DFT results

1. the reaction Ir(Cp)* → Ir(cyclo[CCHCHCHCH])* + H* on Si-terminated IrSi(011) (axes b < a < c): rev-vdW-DF2 (remark: this method missed its lab check) transition-state energy relative to the adsorbed reactant 1.57 eV
2. reaction Ir(acac)(CO)2* → Ir(CH3C(O)CC(CH3)O)(CO)2* + H* on Ir(111) precovered with 5.6 CO per nm², 1.61 nm² cell, acac: acetylacetonate: RPBE//rev-vdW-DF2 (remark: the reactant is unbound in this method, so this means little) transition-state energy relative to the adsorbed reactant 2.19 eV